{"compound": "bare Mo(110)", "system": "MoO2Cl2 adsorbed on a full inhibitor layer of methanethiol (bound by MeSH → CH3S* + ½ H2; 7.8 per nm²), 1.54 nm² cell", "method": "rev-vdW-DF2//r2SCAN+rVV10", "remark": "not checked against measurements; the adsorbed precursor is ionized, so this holds only at about one per cell", "molecular ΔE_ads (negative for binding) [eV]": -0.98}
{"compound": "clean W(110) surface", "system": "HfCl4 adsorbed on a full inhibitor layer of butanoic acid (bound by nPrCOOH → C4H7O* + O* + ½ H2; 4.0 per nm²), less one molecule per cell,, 1.48 nm² periodic slab model", "method": "optB88-vdW//r2SCAN+rVV10", "remark": "not checked against measurements", "molecular ΔE_ads (negative for binding) [eV]": -1.97}
{"compound": "bare TiN(100)", "system": "MoO2Cl2 adsorbed on a full inhibitor layer of acetylacetone (enol) (bound by Hacac → C5H7O2* + ½ H2; 3.4 per nm²), 1.78 nm² cell", "method": "optB88-vdW//r2SCAN+rVV10", "remark": "not checked against measurements; the adsorbed precursor is ionized, so this holds only at about one per cell", "molecular ΔE_ads (negative for binding) [eV]": -1.07}
{"compound": "amorphous TiO2 with 4.1 OH per nm²", "system": "(ethylcyclopentadienyl)(pyrrolyl)ruthenium adsorbed, 1.46 nm² cell", "method": "optB88-vdW//r2SCAN+rVV10", "remark": "not checked against measurements; one patch of a glass that a learned potential made", "molecular ΔE_ads (negative for binding) [eV]": -1.85}